At the optB88-vdW level, PtNi2Ga in P4/mmm shows a volume of 13.0 Å^3/atom. According to r²SCAN, Ag2ZnGa2 in P-3m1 has a volume of 17.9 Å^3/atom. At the r²SCAN level, Mg2TiO4 in Pbam shows a volume of 10.2 Å^3/atom. At the GGA-PBEsol level, Ti6In2N in Fm-3m shows a volume of 15.7 Å^3/atom.